Within DFT (PBEsol), cubic MnFe<sub>3</sub>Pt<sub>12</sub> [Im-3m] (remark: not the ground state) is found to have a bulk modulus of 254 GPa. Within hybrid DFT (HSE06), Ti3MoCo2Cu2 [P4mm] is found to have a bulk modulus of 180 GPa.